First-principles data

At the r²SCAN+rVV10 level, butyltrihydroxysilane adsorbed on a-Al2O3 (7.2 OH/nm²) (1.11 nm² supercell) (remark: one patch of a glass that a learned potential made; the slab has a lower form) shows a shortest O–Al distance between the molecule and the surface (O in the molecule, Al in the surface) of 1.97 Å, a shortest H–O distance between the molecule and the surface (H in the molecule, O in the surface) of 1.73 Å, a shortest O–H distance between the molecule and the surface (O in the molecule, H in the surface) of 1.74 Å, an adsorption-induced elongation of the molecule's longest-stretched Si-O bond of 5 % and a net Bader charge of the adsorbed molecule of -0.04 e.